Calculated properties

cubic HfAg4Zn (F-43m, #216) by GGA-PBEsol → formation energy 0.14 eV per atom
ErSH (P-6m2) by SevenNet-l3i5 (machine-learned potential) → formation energy -1.54 eV per atom